Within r2SCAN with a full core hole, an O atom (neighbours Ga at 1.82 Å (which has 4 O), Ga at 1.87 Å (5 O), Ga at 1.92 Å (4 O)) in amorphous Ga-Zn oxide (Ga:Zn = 2:1) (defect-free, quenched sample 3, 1 eV broadening, energy scale calibrated to ZnO's measured peak) (remark: such values missed their lab check; a learned potential made the glass) is found to have an onset of the O K-edge absorption (where the cross-section reaches 0.25 Mb) of 533.03 eV, a centroid of the O K-edge absorption (over 528 to 548 eV) of 539.08 eV, a peak energy of the O K-edge absorption (1st of 2 peaks) of 534.7 eV and a peak energy of the O K-edge absorption (2nd of 2 peaks) of 538.1 eV.

An O atom (neighbours Ga at 1.85 Å (which has 4 O), Zn at 1.98 Å (4 O), In at 2.17 Å (6 O)) in low-density amorphous InGaZnO4 (5.24 g/cm³) (pristine, quenched model 8, 1 eV broadening, energies calibrated against the measured ZnO peak) was studied in LAK with a full core hole on r2SCAN geometries (remark: such values missed their lab check; a learned potential made the glass), where its onset of the O K-edge absorption (where the cross-section reaches 0.25 Mb) equals 531.39 eV, its centroid of the O K-edge absorption (over 528 to 548 eV) equals 538.33 eV, its peak energy of the O K-edge absorption (1st of 2 peaks) equals 535.3 eV and its peak energy of the O K-edge absorption (2nd of 2 peaks) equals 537.5 eV.

An O atom (neighbours Ga at 1.87 Å (which has 4 O), Ga at 1.89 Å (5 O), Ga at 1.99 Å (5 O)) in amorphous indium-gallium oxide (1:5 In:Ga) (pristine, quenched model 5, 1 eV broadening, energies calibrated against the measured ZnO peak) was studied in r2SCAN with half a core hole (remark: such values missed their lab check; a learned potential made the glass), where its onset of the O K-edge absorption (where the cross-section reaches 0.25 Mb) equals 532.75 eV, its centroid of the O K-edge absorption (over 528 to 548 eV) equals 539.53 eV, its peak energy of the O K-edge absorption (1st of 3 peaks) equals 534.7 eV, its peak energy of the O K-edge absorption (2nd of 3 peaks) equals 539.6 eV and its peak energy of the O K-edge absorption (3rd of 3 peaks) equals 546.1 eV.

An O atom (of a hydroxyl; neighbours Ga at 1.86 Å (which has 4 O), Zn at 1.97 Å (4 O); H at 0.986 Å; 0.99 Å from the defect) at interstitial H (charge +1; as a hydroxyl; nearest metals Ga at 2.4 Å, Zn at 2.4 Å, Ga at 2.7 Å, Ga at 2.7 Å and Zn at 2.9 Å) in amorphous gallium-zinc oxide (1:1 Ga:Zn) (broadened by 1 eV, energy scale aligned to the experimental peak of ZnO) was studied in LAK with a full core hole on r2SCAN geometries (remark: such values missed their lab check; a learned potential made the glass; includes a lasting rearrangement of the glass), where its onset of the O K-edge absorption (where the cross-section reaches 0.25 Mb) equals 534.02 eV, its centroid of the O K-edge absorption (over 528 to 548 eV) equals 539.65 eV, its peak energy of the O K-edge absorption (1st of 2 peaks) equals 538.0 eV and its peak energy of the O K-edge absorption (2nd of 2 peaks) equals 544.1 eV.

Within r2SCAN with half a core hole, an O atom (neighbours Ga at 1.82 Å (which has 4 O), Ga at 1.87 Å (4 O), Zn at 2.26 Å (5 O)) in amorphous Ga-Zn oxide (Ga:Zn = 5:1) (defect-free, quenched sample 4, rearranged to a lower form, 1 eV broadening, energy scale calibrated to ZnO's measured peak) (remark: such values missed their lab check; a learned potential made the glass) is found to have an onset of the O K-edge absorption (where the cross-section reaches 0.25 Mb) of 532.37 eV, a centroid of the O K-edge absorption (over 528 to 548 eV) of 538.80 eV, a peak energy of the O K-edge absorption (1st of 3 peaks) of 535.0 eV, a peak energy of the O K-edge absorption (2nd of 3 peaks) of 537.4 eV and a peak energy of the O K-edge absorption (3rd of 3 peaks) of 545.9 eV.

Within r2SCAN with half a core hole, an O atom (neighbours Ga at 1.83 Å (which has 4 O), In at 2.10 Å (5 O), In at 2.19 Å (6 O)) in amorphous indium gallium zinc oxide with an atomic ratio of In:Ga:Zn = 10:1:1 (pristine, quenched model 7, 1 eV broadening, energies calibrated against the measured ZnO peak) (remark: such values missed their lab check; a learned potential made the glass) is found to have an onset of the O K-edge absorption (where the cross-section reaches 0.25 Mb) of 531.77 eV, a centroid of the O K-edge absorption (over 528 to 548 eV) of 538.28 eV, a peak energy of the O K-edge absorption (1st of 2 peaks) of 534.9 eV and a peak energy of the O K-edge absorption (2nd of 2 peaks) of 537.2 eV.

Within r2SCAN with a full core hole, an O atom (neighbours Ga at 1.89 Å (which has 4 O), Ga at 1.96 Å (4 O), Ga at 1.98 Å (4 O), Zn at 2.19 Å (4 O); 3.83 Å from the defect) at an O vacancy (charge +2; the missing O was bonded to 3 Ga; nearest metals Ga at 2.4 Å, Ga at 2.8 Å, Ga at 2.9 Å, Ga at 3.2 Å and Ga at 3.3 Å) in amorphous indium gallium zinc oxide with an atomic ratio of In:Ga:Zn = 1:4:1 (broadened by 1 eV, energy scale aligned to the experimental peak of ZnO) (remark: such values missed their lab check; a learned potential made the glass; includes a lasting rearrangement of the glass) is found to have an onset of the O K-edge absorption (where the cross-section reaches 0.25 Mb) of 533.32 eV, a centroid of the O K-edge absorption (over 528 to 548 eV) of 538.43 eV, a peak energy of the O K-edge absorption (1st of 2 peaks) of 534.9 eV and a peak energy of the O K-edge absorption (2nd of 2 peaks) of 538.2 eV.

An O atom (neighbours Zn at 1.98 Å (which has 4 O), In at 2.15 Å (5 O), In at 2.21 Å (6 O), In at 2.22 Å (5 O)) in amorphous indium-zinc oxide (2:1 In:Zn) (pristine, quenched model 8, 1 eV broadening, energies calibrated against the measured ZnO peak) was studied in LAK with a full core hole on r2SCAN geometries (remark: such values missed their lab check; a learned potential made the glass), where its onset of the O K-edge absorption (where the cross-section reaches 0.25 Mb) equals 531.79 eV, its centroid of the O K-edge absorption (over 528 to 548 eV) equals 538.08 eV, its peak energy of the O K-edge absorption (1st of 3 peaks) equals 534.0 eV, its peak energy of the O K-edge absorption (2nd of 3 peaks) equals 537.3 eV and its peak energy of the O K-edge absorption (3rd of 3 peaks) equals 542.7 eV.